Simulation summary

LaCl3(10-10), reaction La* + PEt3(g) → La(PEt3)* at a top La atom (originally bonded to 8 Cl), 1.96 nm² cell; r2SCAN+rVV10 (remark: not checked against measurements); reaction energy of ligand uptake: -1.34 eV
the first intermediate in the aqueous cleavage of the Si-N bond of Si(NH2)(OH)2-NHSiH3 (a cluster model of silicon nitride) by HO2⁻ (keeping its O-O bond), 3 further explicit waters, etchant at 1 mol/L, associative path; at this point: adduct; ωB97M-V/SMD//B3LYP-D4; WBI of the Si–N bond to the leaving group: 0.74; intrinsic atomic orbital (IAO) charge on the Si center: 1.76 e; intrinsic atomic orbital (IAO) charge of the departing nitrogen: -1.18 e
In-Ga-Zn oxide (amorphous, 3:2:1 metal atomic ratio), O atom (bonded to 2 In, 1 Ga and 1 Zn; to 1 In, 1 Ga and 1 Zn without the defect; 2.73 Å from the defect) at an O vacancy (charge +2; the missing O was bonded to 1 In and 2 Ga; nearest metals Ga at 1.7 Å, In at 2.4 Å, Ga at 2.9 Å, Ga at 3.0 Å and In at 3.4 Å); r²SCAN (remark: not checked against measurements; a learned potential made the glass; includes a lasting rearrangement of the glass; without the cell's charged background, about 0.2 eV higher per unit of positive charge; with the core hole its sign may differ); O 1s binding energy shift without final-state effects, relative to the O average in the defect-free film: 0.13 eV; initial-state contribution to the O 1s binding energy shift, referenced to the same atom with no defect present: 0.34 eV
germanium (100) surface (2×1) whose dimers each carry one hydrogen atom and one OH group, with all the groups on the same side of the row, C atom (in C5H2F6O2; bonded to O and 2 C, and to O of the surface) of reacted hexafluoroacetylacetone (enol) (turned into C5H3F6O3 (with OH from the slab, on Ge)), at a coverage of 0.78/nm²; PBEsol ΔSCF on r2SCAN+rVV10 geometries (remark: not checked against measurements; other products may be lower); XPS chemical shift of C 1s referenced to C bound to O and 2 C in gaseous Hhfac, with bond lengths to heavy atoms of 1.23, 1.43 and 1.54 Å: -1.33 eV
dangling Si bond with mixed Si2O back-bonding and added F, near the interface of Hf0.5Zr0.5O2/SiO2 on Si(001), at a depth of 0.5 Å in Si, measured from interface 4 between its lower (001) face and SiO2; HSE06 (remark: one site in one model; shallow levels aren't counted; a lower structure may be missing); charge state stable for all Fermi levels in the Si band gap: 0.00 e
Sb_4 on Ru(0001)-(2×2)-O (0.25 ML, hcp sites), most stable configuration found, no reaction with the surface; RPBE (remark: the same calculation in r2SCAN+rVV10 missed its lab check); average adatom–adatom binding energy per atom of the cluster, isolated-adatom reference (positive = attractive): -0.26 eV; detachment energy of one atom to an isolated adatom: -0.73 eV; binding energy per atom relative to free atoms (positive = bound): 3.06 eV
α-quartz SiO2 (space group P3221, trigonal), defect pair of a germanium substitutional on silicon and a sulfur substitutional on oxygen (Ge(Si)–S(O)), charge +1, spin 1/2, about C1 symmetry, nucleus: O with 2 Si at 1.62 Å, 2.88 Å from the atom with the most spin; PBEsol on HSE06 geometries; a_iso(¹⁷O): -10.6 MHz; ¹⁷O anisotropic HFCC A_aniso (A∥ = A_iso + 2A_aniso): -6.84 MHz; C_Q(¹⁷O): -4.83 MHz; Voronoi atomic spin population ρ: 0.043 electrons
rock-salt Al0.67Sc0.33N co-doped with 4.17 at.% Zn and 4.17 at.% Hf (cation basis), zero stress, one Al28Sc16Hf2Zn2N48 special quasirandom structure (SQS); r2SCAN+rVV10; Hf effective coordination number: 5.9; average bond length of Hf: 2.151 angstrom; N effective coordination number: 5.8; average bond length of N: 2.111 angstrom
bare AlN(10-10) surface, ordered monolayer of the phosphonic acid C12H27O3P (R-PO(OH)2 → RPO3H* + H*, R = dodecyl, H* on a surface anion); optB88-vdW on rev-vdW-DF2 geometries (remark: not checked against measurements; a small difference, which magnifies errors; at one density or more, protons moved, so the layer isn't quite the equation's product); energy change per molecule added on taking the packing density from 2.59 to 3.24 per nm² (negative if energy is released): -8.3 eV
Ru diffusion along the coincidence interface of Mo(001) with TiN(001), 8:9 coincidence cell, rotation angle 45°, TiN strained by -0.7% and -0.7%; RPBE (remark: the same calculation in r2SCAN missed its lab check; an idealized interface); Q ∥ [010] (incl. any defect formation): 3.13 eV; Q ∥ [-100] (incl. any defect formation): 3.13 eV; activation energy difference relative to bulk diffusion, along the easiest direction: -0.37 eV; effective boundary activation energy with segregation, Q_gb + E_seg, minus the bulk activation energy (lowest-Q direction): -2.20 eV
rutile GeO2 (space group P42/mnm), Be migration by the interstitial mechanism, path: the lowest for long-range travel along one line, charge +2; PBEsol (remark: not checked against measurements); activation barrier for hopping: 0.60 eV; migration volume (positive if pressure raises the barrier): 0.5 Å³; strain derivative of the migration barrier for biaxial strain in the (001) plane (tensile positive): -48 meV/%; min. dE_m/dε over orientations (uniaxial stress ∥ [100], tensile ε > 0): -31 meV/%; max. dE_m/dε over orientations (uniaxial stress ∥ [100], tensile ε > 0): 8 meV/%
IrO(CH2CHCHCH2)* → IrO* + CH2CHCHCH2* on Ir(100); rev-vdW-DF2 (remark: this method missed its lab check; the surface itself rearranges; only an estimate, as no saddle converged); activation energy from the adsorbed reactant: 1.02 eV
amorphous indium gallium oxide with an atomic In:Ga ratio of 1:2, O atom (bonded to 2 In and 1 Ga; 3.05 Å from the defect) at an O vacancy (charge +2; the missing O was bonded to 2 In and 1 Ga; nearest metals Ga at 2.0 Å, In at 2.1 Å, In at 2.5 Å, In at 3.0 Å and In at 3.2 Å); HSE06 on r2SCAN geometries (remark: such values missed their lab check; a learned potential made the glass); C_Q (e²qQ/h) of ¹⁷O: 6.32 MHz
Ni3Si (space group Pm-3m), interstitial He, under 1 bar of He, if no compound forms; PBEsol on rescaled r2SCAN geometries (remark: not checked against measurements); log10 of the helium solubility (atoms per host atom) at 100 °C: -74.0; log10 of the helium solubility (atoms per host atom) at 400 °C: -43.7; log10 of the helium solubility (atoms per host atom) at 800 °C: -29.7
Ga on Hf's site near the interface of amorphous HfO2 on amorphous InGaZn4O7, 2.1 Å into the amorphous HfO2 from interface 2, at a site bonded to 8 O; HSE06 (remark: one site in one model; a metastable level; this method missed its lab check; includes rebonding); configuration coordinate displacement ΔQ for the 0/-1 transition: 16.8 amu^½ Å
Co (space group P63/mmc, hexagonal), biaxial tension, ε_xx = ε_yy, σ_zz = 0, z ⊥ (0001); PBEsol; interatomic distance of the Co-Co neighbours stretched most by the load at 0% biaxial strain: 2.457 angstrom; interatomic distance of the Co-Co neighbours stretched most by the load at 0.8% biaxial strain: 2.477 angstrom; interatomic distance of the Co-Co neighbours stretched most by the load at 2% biaxial strain: 2.506 angstrom; interatomic distance of the Co-Co neighbours stretched most by the load at 4% biaxial strain: 2.556 angstrom; interatomic distance of the Co-Co neighbours stretched most by the load at 6% biaxial strain: 2.605 angstrom; interatomic distance of the Co-Co neighbours stretched most by the load at 8% biaxial strain: 2.654 angstrom
the aqueous cleavage of the Si-N bond of Si(CH3)3-NHSiH3 (a cluster model of SiCN) by HF2⁻ with NH4⁺, 3 further explicit waters, etchant at 1 mol/L, its parts already together, direct path with no adduct; r2SCAN-D4/SMD//B3LYP-D4 (remark: this method missed its lab check; ωB97M-V's Si-N barriers are far below those from measured etch rates); effective activation Gibbs energy at 25 °C (maximum rise above the lowest preceding minimum, reactants included): 62.3 kJ mol⁻¹; base-10 logarithm of the per-bond Eyring rate in s⁻¹ at 25 °C and a pre-associated etchant concentration of 1 mol L⁻¹: 1.9
rutile TiO2 (space group P42/mnm), Ru on Ti's site, net spin 2 μB at charge 0 and 1 μB at charge -1; HISS + one-dimensional multiphonon theory with HSE06 coupling (remark: depends on the cell's size; such values missed their lab check badly, and real capture can be far faster); direct multiphonon electron capture cross-section at 300 K, charge state 0: 4.8e-18 cm²
wz-ZnO:Na,In with 16.7% Na and 16.7% In as percentages of all cation sites, zero stress, one Zn32Na8In8O48 special quasirandom structure (SQS); r²SCAN (remark: not checked against measurements); unit-cell edge length a: 3.356 angstrom; unit-cell edge c: 5.289 angstrom
Ru-doped Σ11(113)[1-10] symmetric tilt grain boundary in bcc Mo, substitutional at Mo site, 3.04 solute atoms/nm²; PBEsol + Landauer transport (remark: the same calculation in r2SCAN missed its lab check on pure metals' clean boundaries; may not be converged); solute-induced increase in specific grain boundary resistance: 0.094 fΩ m²; RA: 0.911 fΩ m²; average reflection probability R: 53.4 %; Landauer G/A: 0.5863 ×10¹⁵ S/m²
In-Ga-Zn oxide (amorphous, 1:4:1 metal atomic ratio), O atom (of a hydroxyl; neighbours Ga at 1.87 Å (which has 4 O), Ga at 2.15 Å (5 O), In at 2.34 Å (6 O); H at 0.995 Å; 1.0 Å from the defect) at interstitial H (charge +1; as a hydroxyl; nearest metals Ga at 2.2 Å, Zn at 2.4 Å, Ga at 2.7 Å, In at 2.8 Å and In at 2.9 Å), broadened by 1 eV, energy scale aligned to the experimental peak of ZnO; r2SCAN with half a core hole (remark: such values missed their lab check; a learned potential made the glass); O K-edge absorption onset at a cross section of 0.25 Mb: 534.25 eV; centre of gravity of the oxygen K-edge X-ray absorption spectrum over 528–548 eV: 540.45 eV; energy position of peak 1 of 4 in the O K-edge X-ray absorption near-edge structure: 536.5 eV; O K-edge NEXAFS peak energy (2nd peak out of 4): 539.0 eV; E_peak (O K-edge absorption, peak 3 of 4): 541.4 eV; position of the 4th of 4 absorption peaks at the O K edge: 544.4 eV
hydroxylated wurtzite ZnO(0001) with 5.6 bridging OH/nm², reaction O-H* + SiH(NMe2)3 → O-SiH(NMe2)2* + HNMe2 (first ligand exchange), 1.08 nm² slab cell; HSE06-D3(BJ)//r2SCAN+rVV10 (remark: r2SCAN+rVV10 missed its lab check on barriers; a higher saddle may lie on the way; a more strongly bound state lies off this path; the path ends above the lowest product, and the step's own rise may be far lower; the polar slab has an unscreened field); overall energy barrier including desorption (largest rise from any state to a later one): 1.24 eV
clean Cu(111) surface, one impact of a neutral 25 eV Xe atom, normal impact, aim point at in-plane distances of 0.71 and 1.90 Å from two outermost-layer Cu atoms, sample at 0 K, depths referenced to the topmost host atom, negative outward; r2SCAN molecular dynamics (remark: one trajectory, not a mean); potential energy gain after 520.6 fs: 5.61 eV
an antiparallel bilayer of HfS2 sliding from AbC AcB to AbC BaC stacking, at -2% biaxial strain, sites lettered from the bottom, anions in capitals; optB86b-vdW (remark: not checked against measurements); τ_max for interlayer sliding: 251 MPa